DFT results

Crystal & System & Functional & Remark & Segregation energy relative to a substitutional site in bulk NiSi₂ (negative = favorable segregation) [eV] \\
\hline
P on a Si site at the Σ5 (310)[001] symmetric tilt grain boundary of CaF2-type NiSi₂ & substituting on the most compressed Si site, one solute atom per 0.92 nm² & r2SCAN meta-GGA & not checked against measurements & 0.04 \\